Simulation summary

Crystal  Symmetry  System  Functional  Remark  Result
ordered ZnS₀.₂Te₀.₈  Imm2  -  vdW-DF2  doubtful: it includes the strain energy of another functional's geometry  formation energy from the elements -0.54 eV/atom
rock-salt InN  -  -  PBEsol  -  DOS within ~0.4 eV of EF 0.181 states/eV per atom
α-PbO2-type GeO₂  Pbcn  P_O, 1/16 substitution  PBEsol+D3(BJ)  doubtful: it includes the strain energy of another functional's geometry  ΔE_sub 6.06 eV
AlCuTi  I4mm  Zn_Cu, 1/9 substitution  MS-PBEl  -  DOS within ~0.4 eV of EF 0.637 states/eV per atom
SiTe₂  -  neutral Va_Si in a sheet, 24-site supercell  LDA  -  electron affinity 3.92 eV
AuNbTi  P4/nmm  (001) facet, 9.2 Å thick film  LDA  -  DOS within ~0.2 eV of EF 1.204 states/eV per atom
Ti₃ScMg₂S₈  R3̄m  Se_S (next to 1 Mg and 3 Ti), 1/16 substitution  r2SCAN  doubtful: the average over energy may be far from the value at the Fermi level itself, and can even change the other way  DOS within ~0.4 eV of EF 0.638 states/eV per atom
NiSe  P63/m  -  r2SCAN+rVV10  -  DOS within ~0.4 eV of EF 0.661 states/eV per atom
Pd₇Ti  C2/m  Au_Pd (next to 12 Pd), 1/28 substitution  r2SCAN  -  lattice constant a 5.531 Å; b-axis length 5.531 Å; c lattice constant 8.288 Å; average nearest-neighbor distance at the 12-coordinate dopant site 2.813 Å; ΔV/V (per-atom volumes) 0.562 %
CdZnS2  Cm  -  r2SCANh  -  calculated largest gap near EF 2.552 eV; calculated energy gap between occupied and unoccupied states 2.552 eV
ThRb₂Cl₂I₄  C2/m  neutral Va_I, 36-site supercell  TM  -  total spin magnetic moment of the cell 1 μB; largest local spin magnetic moment μ_spin 0.442 μB
Ag₂MgGeTe₄  I4̄2m  -  HSE06  -  calculated energy gap between occupied and unoccupied states 0.788 eV
GaAl₂P₂As  Imm2  -  GLLB-SC  -  calculated VBM–CBM gap 2.50 eV
AlIrZrMg  F4̄3m  (110) facet, 4.5 Å thick film  vdW-DF-cx  doubtful: it includes the strain energy of another functional's geometry  surface energy γ 1.78 J m⁻²
ordered Nb₂.₅Ta₀.₅Ge₂  P4/m  -  LAK  doubtful: it includes the strain energy of another functional's geometry  formation energy from the elements -0.44 eV/atom
BiIn₂Pd₈  P4/mmm  neutral Biᵢ, 33-site supercell  N12  doubtful: the average over energy may be far from the value at the Fermi level itself, and can even change the other way  DOS within ~0.4 eV of EF 0.403 states/eV per atom